[HSE12s] Zr10CrW (P-1, no. 2): density of electronic states g(E) within roughly 0.4 eV on either side of the Fermi level = 1.036 states/eV per atom
[r2SCAN] W2Cu5Pt7Au2 (I-42m): density of electronic states g(E) within roughly 0.4 eV on either side of the Fermi level = 0.612 states/eV per atom